compound & functional & remark & adsorption energy from the free atom, once it has entered or rearranged the surface [eV] \\
\hline
a single Mo adatom on two layers of pseudomorphic Zn on Cu(100) & r²SCAN+rVV10 & this method missed its lab check on metal adatoms; a lower site may have been missed; functionals disagree on its spin; the added element's arrangement is assumed; one such structure, met by chance & -4.839 \\